First-principles data

1. Ge2Si (P3m1), Ga_Si (site 3 of 4), 1 of 12 replaced: DFT (PBEsol) ΔE_sub 0.07 eV
2. Si5C3Ge2 (Cm), P_Si (site 5 of 5), 1 of 15 replaced: rev-vdW-DF2 (remark: doubtful: it includes the strain energy of another functional's geometry) ΔE_sub 0.31 eV
3. antimony(III) bromide (R-3), Sn_Sb, 1 of 8 replaced: PET-OMat-S+D3(BJ) (machine-learned potential) ΔE_sub -0.14 eV
4. LiMg3Ag4 (Im-3m), Mn_Li, 1 of 4 replaced: SevenNet-0 (machine-learned potential) ΔE_sub 1.03 eV
5. trichromium silicide (Pm-3n), Ti_Cr, 1 of 24 replaced: DFT (LDA) (remark: doubtful: it includes the strain energy of another functional's geometry) ΔE_sub -0.26 eV
6. GaAl2N3 (P3m1), Sn_Al (site 2 of 2), 1 of 8 replaced: PBE+D3(BJ) (remark: doubtful: it includes the strain energy of another functional's geometry) ΔE_sub 5.46 eV
7. Ruddlesden–Popper Sr3Ti2O7, La_Sr (12-fold site), 1 of 12 replaced: RPBE (remark: doubtful: it includes the strain energy of another functional's geometry) ΔE_sub -0.91 eV
8. ReFeAs (P-62m), Sn substituting for As (3-fold site), 1 in 9: DFT (PBE) ΔE_sub 2.03 eV